[r²SCAN with semicore states] a-In–Ga–Zn–O with cation ratio In:Ga:Zn = 1:4:1, Zn atom (bonded to 4 O at 1.87 to 2.12 Å), undefected host, quenched structure no. 4 (remark: such values missed their lab check; a learned potential made the glass): ⁶⁷Zn quadrupolar coupling constant C_Q = 29.2 MHz
[r2SCAN] amorphous Ga-Zn-O with Ga:Zn = 1:2, Zn atom (bonded to 5 O; to 4 O without the defect; 2.61 Å from the defect) at interstitial H (charge +1; as a hydroxyl; nearest metals Ga at 2.4 Å, Zn at 2.5 Å, Zn at 2.6 Å, Zn at 2.8 Å and Ga at 2.9 Å) (remark: such values missed their lab check; a learned potential made the glass; includes a lasting rearrangement of the glass; the sign means little, as η is near 1): ⁶⁷Zn quadrupolar coupling constant C_Q = 20.8 MHz, EFG tensor asymmetry = 0.91